orthorhombic intermetallic TaTiZn4 (space group No. 47); DFT-PBEsol; volume per atom 14.7 A^3/atom
tetragonal MnAu2GeS4 (space group No. 82); DFT-r2SCAN; CBM effective mass 0.16 m0
rhombohedral NaNbS3 (sodium niobium sulfide) (space group No. 148); SOGGA11; εs 21.8
TePI (space group P3m1); DFT (LDA); heat of formation -0.17 eV per atom
cubic intermetallic CuIrGa2 (space group No. 225); PET-OMAD-S (machine-learned potential); elastic stiffness c11 142.3 GPa; elastic stiffness c12 170.7 GPa; elastic stiffness c44 51.53 GPa
cubic Ba2AlBiO6 (barium aluminum bismuth oxide) (space group No. 225); MACE-MPA-0 (machine-learned potential); Voigt–Reuss–Hill shear modulus 68.08 GPa; VRH-averaged elastic modulus E 172.2 GPa; elastic stiffness c11 186.5 GPa; elastic stiffness c12 89.49 GPa; elastic stiffness c44 85.43 GPa; νH 0.265
monoclinic RbKAuP (rubidium potassium gold phosphide) (space group No. 11); DFT-r2SCAN; calculated min. direct gap 1.125 eV
Ta5Cr (space group C2/m), +2% uniaxial strain along [001]; HSEsol; volume per atom 16.8 A^3/atom
RbCd4P2Bi (space group R-3m); MS-PBEl; heat of formation -0.14 eV per atom
orthorhombic Na2AgF3 (sodium silver fluoride) (space group No. 71); DFT-PBEsol; minimum optical phonon frequency ω_min at the Γ point (imaginary modes negative) 75.99 cm⁻¹; ε∞ (isotropic average) 2.634; n_avg (long-wavelength limit, mean over directions) 1.623
trigonal Mg2CdO3 (magnesium cadmium oxide) (space group No. 164), biaxially strained by +0.8% in the (10-10) plane; DFT (LDA); strain energy Es 1.370 meV atom⁻¹; average in-plane normal stress (+ tensile, − compressive) 2.619 GPa
tetragonal YNiLiSi2 (yttrium nickel lithium silicide) (space group No. 119); PBEsol+DMFT; largest long-lived d-shell local moment in the paramagnetic state 0.047 Bohr magnetons; largest instantaneous d-shell moment m_inst 0.984 Bohr magnetons; quasiparticle mass renormalization 1.093
tetragonal YBaSe2F (space group No. 123), (001)-plane biaxial strain: -3%, cell clamped out of plane; DFT-r2SCAN; minimum optical phonon frequency ω_min at the Γ point (imaginary modes negative) 42.17 cm⁻¹; ε∞ (isotropic average) 5.168; n_avg (long-wavelength limit, mean over directions) 2.273; double refraction (ne − no) -0.327
tetragonal CO2 (carbon dioxide) (space group No. 136), 4 GPa; PBEsol+D3(BJ); minimum optical phonon frequency ω_min at the Γ point (imaginary modes negative) 153.2 cm⁻¹
cubic intermetallic VRu2Hg (space group No. 225), 10 GPa; DFT-r2SCAN; minimum optical phonon frequency ω_min at the Γ point (imaginary modes negative) 147.8 cm⁻¹
cubic Na8SeS3 (space group No. 221); DFT-PBEsol; Voigt–Reuss–Hill shear modulus 17.69 GPa; VRH-averaged elastic modulus E 44.08 GPa; Γ-point frequency of the computational cell's topmost phonon branch 249.4 cm⁻¹; mixing energy relative to Na2Se and Na2S in the Fm-3m structure 3.250 meV atom⁻¹; νH 0.246; longitudinal sound velocity vl (polycrystalline) 4.984 km s⁻¹